DFT results

GaIn₂Te₃ (Immm, no. 71), neutral tellurium vacancy (site 1 of 2), 30-atom simulation cell, with respect to the elemental phases / LDA (remark: doubtful: it includes the strain energy of another functional's geometry) / defect formation energy: 1.8 eV
ordered Sn₀.₅Ge₀.₅(110) surface (F4̄3m, no. 216), 11.0 Å film with H-terminated surfaces / PBE / EA: 4.2 eV
Bi₂GeTe₄ (R3̄m, no. 166) / rev-vdW-DF2 / unit-cell edge length a: 4.361 angstrom / unit cell dimension c: 41.34 angstrom / mass density: 7.325 g/cc / average nearest-neighbor distance ⟨dNN⟩: 3.048 angstrom / mean interlayer distance: 13.78 angstrom [measured: a = 4.323 Å (trigonal), density 7.512 g/cm³ (trigonal, calculated from X-ray cell)]
Bi₂In₂Ni₃(001) surface (C2/m, no. 12), 10.2 Å slab / LDA / workfunction: 4.5 eV
CsSrCl3 (Cmcm) / mBJ (remark: doubtful) / orientationally averaged effective hole mass (harmonic average): 3.443 m₀
NiPt₂(0001) surface (P3̄m1, no. 164), 6.5 Å slab / PBEsol / workfunction: 5.5 eV
HfZrNbN3 (P3m1), (11-20) surface, 6.4 Å film / PBE / density of states within about 0.2 eV of the Fermi energy: 0.547 states/eV per atom
rutile-type F₂V / PBEsol / unit-cell edge length a: 4.726 angstrom / unit cell dimension c: 3.238 angstrom / mass density: 4.084 g/cc / average nearest-neighbor distance ⟨dNN⟩: 2.051 angstrom / minimum interatomic distance: 2.051 angstrom [measured: a = 4.8, c = 3.24 Å (rutile, X-ray diffraction), density 3960 kg/m³, or 3.96 g/cm³ (tetragonal)]